Simulation summary

## MgGa2SiAs4 [I-42m]
HSE06 results
net magnetic moment: 0.00 μB/atom

## Sc2MgSi2 [P4/mbm]
r2SCAN results
net magnetic moment: 0.00 μB/atom

## Ga$_5$MnV [Cmmm]
r2SCAN results
net magnetic moment: 0.42 μB/atom

## Ba$_5$Ir$_6$O$_{18}$ [Im$\bar{3}$]
r2SCAN results
net magnetic moment: 0.00 μB/atom